rev-vdW-DF2 run on Ca2Ni2Zn (Immm), (100) surface, 6.1 Å film (remark: doubtful) finished: density of states within about 0.2 eV of the Fermi level = 0.565 states/eV per atom
r²SCAN run on Ir3Rh5 (#123) finished: density of states within about 0.2 eV of the Fermi level = 1.063 states/eV per atom
r²SCAN-L run on CaPdCuGa2 (I-4m2) finished: density of states within about 0.2 eV of the Fermi level = 0.448 states/eV per atom
r²SCAN run on V2Mo3Cr4(10-10) surface (#164), film 3.6 angstroms in thickness finished: density of states within about 0.2 eV of the Fermi level = 1.075 states/eV per atom
r²SCAN+rVV10 run on ordered Sn0.25Ge0.75 (#148) finished: density of states within about 0.2 eV of the Fermi level = 0.196 states/eV per atom
r²SCAN+rVV10 run on Ti4WCo3(110) surface (#123), film 10.7 angstroms in thickness finished: density of states within about 0.2 eV of the Fermi level = 0.861 states/eV per atom
r²SCAN run on HfCrP(10-10) surface (#189), film 11.4 angstroms in thickness finished: density of states within about 0.2 eV of the Fermi level = 0.421 states/eV per atom, spin polarisation near the Fermi level = -47.11 %, largest spin moment on one atom = 2.853 μB
r²SCAN+SOC run on SrMg2Rh (Cmcm), (001) surface, 16.0 Å film finished: density of states within about 0.2 eV of the Fermi level = 0.464 states/eV per atom